First-principles data

* HgTlAt [P4/nmm]: r2SCAN+rVV10 distance to the next valence band 0.52 eV
* RhNiMg₄ [P4/mmm, #123]: r²SCAN unscreened plasma energy of free electrons 5.07 eV, least unscreened plasma energy over polarisations 4.90 eV, lowest plasmon 13.24 eV, plasmonic quality −ε1/ε2 at 633 nm 0.39, sunlight absorbed by an opaque piece 38 %, daylight through a 10 nm film 31 %